Simulation summary

Formula, Symmetry, System, Theory, Result
Te4Ti5, I4/m, "neutral Te vacancy defect, 27-atom cell", DFT-r2SCAN, mean density of states in a window of roughly ±0.4 eV centred on EF 0.950 states/eV per atom
Au3Cu, Pm-3m, "Cu-site Cd, 1 in 8", DFT-HSE06, mean density of states in a window of roughly ±0.4 eV centred on EF 0.249 states/eV per atom
Cu4MnSn, Cm, "neutral Sn vacancy defect, 36-atom cell", DFT-PBEsol, mean density of states in a window of roughly ±0.4 eV centred on EF 0.380 states/eV per atom; spin polarization near EF -2.82 %; total magnetic moment per cell 0.302 μ_B; largest on-site spin moment 4.025 μ_B
Nb3Zn, Pm-3n, -, SOGGA, mean density of states in a window of roughly ±0.4 eV centred on EF 1.284 states/eV per atom